4H-SiC (P63mc), vacancy of C next to a vacancy of Si, 4H polytype, charge -2, on the Si site with 4 C at 1.88 to 1.89 Å and the C site with 4 Si at 1.88 to 1.90 Å, atom: C with 3 Si at 1.77 to 1.79 Å, 2.1 Å from the defect; DFT (r2SCAN) (remark: the vacancy's electrons may be shared out unevenly); Bader charge of C (ground state) -2.62 e; change in the Bader charge of C (from the perfect crystal) 0.11 e
Kr + Pd system (two neutral atoms in free space), lowest electronic state found, head-on collision, by centre-of-mass energy; scalar-relativistic MP2 (remark: not checked against measurements); distance of closest approach (at 1 eV) 2.007 Å; distance of closest approach (at 3 eV) 1.852 Å; distance of closest approach (at 10 eV) 1.632 Å; distance of closest approach (at 30 eV) 1.399 Å; distance of closest approach (at 100 eV) 1.133 Å; distance of closest approach (at 300 eV) 0.904 Å
adsorbed SiHCl3 on unpassivated Ge(100) with a p(2×2) buckled-dimer reconstruction, coverage 0.78 per nm², intact; HSE06-D3//r2SCAN+rVV10 (remark: the same calculation in r2SCAN+rVV10 missed its lab check; at best metastable, as a reacted form is lower in r2SCAN+rVV10); adsorption energy (negative if bound) -0.68 eV
Cu in place of one Ru atom 4.3 Å below the Al-terminated RuAl(100) surface; rev-vdW-DF2; height of Cu above the clean surface's top atoms -4.30 Å; displacement of Cu from the lattice site 0.00 Å; distance from Cu to the nearest Al 2.64 Å; distance from Cu to the nearest Ru 2.93 Å; Bader charge of Cu -0.69 e; largest displacement of a host atom 0.10 Å
gaseous AlCl2, name: aluminium dichloride; r2SCAN-D4//ωB97X-D3(BJ) (remark: not checked against measurements); vertical ionization energy 8.91 eV; vertical electron affinity 1.59 eV; adiabatic electron affinity 2.09 eV; anion vertical detachment energy 2.59 eV
gas-phase reaction InBr3 + H2O → InBr2(OH) + HBr; ωB97M(2)//PBE0-D3(BJ) (remark: not checked against measurements); reaction enthalpy at 298 K 97.8 kJ/mol
hydrogen substituting for oxygen (H_O) in a-InGaZnO4 at a low density of 5.24 g/cm³, charge +1, with H bonded to Ga at 1.62 Å, Zn at 1.73 Å, and 2.69 Å from the nearest O; DFT (r2SCAN) (remark: a learned potential made the glass; this method's wavenumbers just missed their lab check); highest harmonic wavenumber of H 1810 cm-1; Bader charge of H -0.45 e
Mn + Xe system (two neutral atoms in free space), lowest electronic state found, spin-unrestricted; scalar-relativistic r2SCAN; expectation value of S² (2.2 Å apart) 8.80; expectation value of S² (2.4 Å apart) 8.80; expectation value of S² (2.6 Å apart) 8.80; expectation value of S² (2.8 Å apart) 8.79; expectation value of S² (3 Å apart) 8.79; expectation value of S² (3.25 Å apart) 8.78
gas-phase abstraction Ru(PhEt)(chd) + CH3 → Ru(cyclo[C(CHCH3)CHCHCHCHCH])(chd) + CH4, PhEt: ethylbenzene, chd: 1,3-cyclohexadiene; PW6B95-D3(BJ)//ωB97X-D3(BJ) (remark: the same calculation in ωB97M-V missed its lab check on transition metals' reaction enthalpies); reaction enthalpy at 298 K -74.5 kJ/mol
alpha-Al2O3 (R-3c), Ge on Al's site next to a vacancy of O, in its lowest form at each charge; hybrid DFT (HSE06) (remark: not checked against measurements); transition level above valence band (+1/0) 5.74 eV; pressure coefficient of the transition level's height above the valence band (+1/0) 25 meV/GPa; pressure coefficient of the transition level's depth below the conduction band (+1/0) 26 meV/GPa
hydroxylated m-HfO2(-111) with terminal and bridging OH coverages of 2.3 and 2.3 nm⁻², C atom (in C3H7Cl2Si; bonded to 2 H, C and Si) of the adsorbed product of the step O-H* + Si(nPr)Cl3 → O-Si(nPr)Cl2* + HCl, coverage 0.76 per nm²; r2SCAN+rVV10 (remark: the product may have lower forms); shortest bond length C-H 1.09 Å; longest bond length C-H 1.10 Å; bond length C-C 1.53 Å; bond length C-Si 1.89 Å; height above the adsorbate-free surface's top heavy atom 2.5 Å
SiCl4 on the bare GaP(110) surface, coverage 0.80 per nm², reacted: split into SiCl3 (on P) and Cl (on Ga), 1 Si-Cl bond opened; HSE06-D3//r2SCAN+rVV10 (remark: the same calculation in r2SCAN+rVV10 missed its lab check; other products may be lower); reactive adsorption energy from the gas (negative if exothermic) -1.78 eV
Al2O3 on GaN(0001), Ga atom (bonded to 1 H at 1.76 Å and 4 N at 1.99 to 2.03 Å; bonded to the added H; 1.6 Å into the GaN from the interface at the N face (000-1) of GaN) at interstitial H (charge -1; 2.2 Å into the GaN from the interface at the N face (000-1) of GaN) in a stack; hybrid DFT (HSE06) (remark: one small model of the interface; the glass has partly ordered); intrinsic-atomic-orbital (IAO) charge of Ga (ground state) 0.82 e
clean (110) surface of molybdenum, reaction Mo(cht)(CO)3 → Mo(cht)(CO)3* (between the inhibitors; Mo(cht)(CO)3 = tricarbonyl(cycloheptatriene)molybdenum) at a full inhibitor layer of ethanol (bound by EtOH → C2H5O* + ½ H2; 5.9 per nm²), less one molecule per cell,, 1.54 nm² cell, gas at 10 Pa; transition-state theory on r2SCAN+rVV10 (remark: not checked against measurements; from a constrained structure, not a true saddle; the inhibitors move aside, over an unknown barrier; the reference layer relaxed to a lower form; the top may be a constrained point on the way into the layer; with estimated vibrations); Arrhenius activation energy of the reaction from the adsorbed state (250 °C) 0.99 eV; log10 of the prefactor of the reaction from the adsorbed state in s⁻¹ (250 °C) 10.1; log10 of the rate constant of the reaction from the adsorbed state in s⁻¹ (250 °C) 0.6; log10 of the reverse rate constant in s⁻¹ (250 °C) -34.0; log10 of the reaction probability per collision (250 °C) -12.6
ordinary Al–O bond in the vicinity of the interface of amorphous Al2O3 on amorphous InGaZnO4, 0.3 Å into the amorphous InGaZnO4 from interface 1, total charge 0, reaction: among the atoms of Al-O + H2, a step that breaks In-O, Zn-O, Zn-O and H-H and forms Zn-O, Zn-H, Zn-O and O-H; r2SCAN + transition-state theory with a kT/h prefactor (remark: one path at one site in one model; a more direct path may be much lower; not checked against measurements); log10 of the zero-point-corrected forward rate per second (at 125 °C) -9.5; log10 of the zero-point-corrected forward rate per second (at 400 °C) -0.1; log10 of the zero-point-corrected reverse rate per second (at 125 °C) 2.7; log10 of the zero-point-corrected reverse rate per second (at 400 °C) 7.1
molybdenum at the (10-13)[1-210] symmetric tilt grain boundary in hcp ruthenium, substituting for Ru 2.3 Å from the boundary plane, one solute atom per 0.67 nm²; DFT (r2SCAN) (remark: this method missed its lab check); segregation energy from a substitutional site in bulk Ru (negative if bound) -0.08 eV